DFT results

| Formula | Symmetry | System | Functional | Remark | Result |
|---|---|---|---|---|---|
| HfAuAl | F-43m | - | OFR2 | - | calculated Eg 0.77 eV |
| HfSeTe | P3m1 | at 1.5 GPa | DFT-LDA | - | DOS near EF (about ±0.2 eV) 0.220 states/eV per atom; average band velocity magnitude at EF 3.771 10⁵ m/s |
| chalcopyrite zinc silicon nitride | - | - | PET-MAD-S 1.6 (machine-learned potential) | - | incompressibility 205 GPa |
| Y3PtZn2 | P4/mmm, No. 123 | - | BLYP | - | formation energy per atom -0.79 eV atom⁻¹ |
| MgCd2Zn2S5 | Imm2, No. 44 | - | HSE06 hybrid DFT | - | unit-cell edge length a 3.985 Å; cell length b 3.986 Å; cell length c 28.47 Å; crystal density 3.967 g/cm^3; ⟨dNN⟩ 2.434 Å; distance from cadmium to the closest atom in its first coordination shell 2.528 Å |
| K4H2ClBr | P2/m | at 2 GPa | r²SCAN+D3(BJ) | - | static relative permittivity 5.0 |
| TiSi3C4 | P-4m2 | - | DD-RSH-CAM | - | calculated Eg 1.95 eV |
| NaCuF2 | P6_3/mmc, No. 194 | - | PET-MAD-S 1.6 (machine-learned potential) | - | softest optical mode frequency at q = 0 (negative if unstable) -78.37 1/cm |
| CdZn4O5 | I4/mmm, No. 139 | - | MACE-MPA-0 (machine-learned potential) | - | stiffness matrix element C44 64.07 GPa; Poisson's ratio (Voigt–Reuss–Hill average) 0.345; aggregate compressional wave velocity VP 5.763 km/s; speed of sound (shear waves, polycrystal) 2.802 km/s; θD from elastic constants 421.8 K |
| HfZrGeN | P-6m2 | - | r2SCAN meta-GGA | - | DOS near EF (about ±0.2 eV) 0.360 states/eV per atom |
| AgZrSe2 | P-3m1 | - | PET-MAD-S 1.6 (machine-learned potential) | - | incompressibility 75 GPa |
| CaSn2Bi | P4/mmm | - | SOGGA | doubtful | average band velocity magnitude at EF 7.033 10⁵ m/s |
| Fe2Al3Ga | C2, No. 5 | - | r2SCAN meta-GGA | - | reciprocal of the direction-averaged inverse hole effective mass 0.277 m0; largest normal-mode wavenumber at the simulation cell's Brillouin-zone center 493.9 1/cm; enthalpy of mixing ΔH_mix from the Fddd end members FeAl2 and FeGa2 -7.701 meV/atom |
| Cs2CoCl6 | Fm-3m, No. 225 | - | GGA-PBEsol | - | V/N 28.2 Å3/atom |
| CaNi4AsP2 | P4/mmm, No. 123 | - | GGA-PBEsol | - | DOS near EF (about ±0.2 eV) 0.616 states/eV per atom; GH 64.45 GPa; VRH Young's modulus 168.3 GPa; stiffness matrix element C11 246.8 GPa; stiffness matrix element C12 75.45 GPa; stiffness matrix element C13 105.9 GPa |
| MgZn3Se3Te | P3m1, No. 156 | - | HSE06 hybrid DFT | without LO-TO splitting | ω_max(Γ) 303 1/cm |
| InAl3Sb4 | Cm | - | AM05 | - | formation energy per atom -0.10 eV atom⁻¹ |
| BeZn2Te3 | Imm2, No. 44 | - | GGA-PBEsol | - | formation energy per atom -0.38 eV atom⁻¹ |
| Zn3CoN | P4/mmm, No. 123 | - | GGA-PBEsol | - | V/N 12.3 Å3/atom |
| YScO3 | Imma | at 10 GPa | GGA-PBEsol | - | V/N 11.6 Å3/atom |
| RhAuAg4 | Pmmm, No. 47 | - | SevenNet-0 (machine-learned potential) | - | incompressibility 101 GPa |
| Zr3VN4 | Pmm2, No. 25 | - | SevenNet-0 (machine-learned potential) | - | GH 86.30 GPa; VRH Young's modulus 234.7 GPa; Poisson's ratio (Voigt–Reuss–Hill average) 0.359; aggregate compressional wave velocity VP 7.577 km/s; speed of sound (shear waves, polycrystal) 3.548 km/s; θD from elastic constants 526.5 K |
| Ni2CuAl | I4/mmm, No. 139 | (001) plane strained biaxially by +1%, remaining dimensions unchanged | r2SCAN meta-GGA | - | ⟨dNN⟩ 2.482 Å; distance from aluminum to the closest atom in its first coordination shell 2.482 Å; maximum first-shell bond length around aluminum 2.666 Å |
| Ga3AlPBiAs2 | Pm, No. 6 | - | WC | doubtful: it includes the strain energy of another functional's geometry | formation energy per atom -0.23 eV atom⁻¹ |
| Sb3InSe2S2Te2 | Cm, No. 8 | - | r²SCAN+D3(BJ)+SOC | - | reciprocal of the direction-averaged inverse hole effective mass 0.237 m0 |
| Pt3Tl | Pm-3m, No. 221 | - | r2SCAN meta-GGA | - | V/N 16.8 Å3/atom |
| MgHg2Be2S5 | Imm2, No. 44 | - | PET-OMAD-S (machine-learned potential) | - | V/N 19.8 Å3/atom |
| MnInGaTe4 | I-4 | - | r2SCAN meta-GGA | not the ground state | incompressibility 29 GPa |
| Sc2CuO4 | P4/ncc | - | r²SCAN+D3(BJ)-ATM | not the ground state | calculated Eg 0.68 eV |
| Sn5SSe2Te2 | R-3m, No. 166 | - | GGA-PBEsol | - | incompressibility 53 GPa |
| V3GaO8 | Cm, No. 8 | -2.4% [010] uniaxial strain | r2SCAN meta-GGA | without LO-TO splitting | ω_max(Γ) 939 1/cm |
| Cs2MoO2S2 | C2/c, No. 15 | (001) plane strained biaxially by -2.4% | GGA-PBEsol | - | static relative permittivity 6.3 |